Computed values

* ordered GaP₀.₅As₀.₅ (F4̄3m): DFT (PBEsol) ρ_calc 4.771 g/cm³, ⟨d_NN⟩ 2.384 Å, lattice constant a 11.10 Å
* WNb2ReS8 (Pmm2), -3% biaxial strain in the (001) plane, other dimensions held: r2SCAN+D3(BJ) ⟨d_NN⟩ 2.397 Å, minimum distance from W to its nearest neighbors 2.392 Å, longest W–X distance (X = first-shell neighbor) 2.402 Å
* Hf₆CN₅ (C2/m), uniaxial [100] strain of +1.6%: DFT-LDA calculated E_g 0.00 eV
* WSeTe, 2D sheet, biaxial strain ε_∥ = -2%: r2SCAN+D3(BJ) effective mass of electrons 0.51 m_e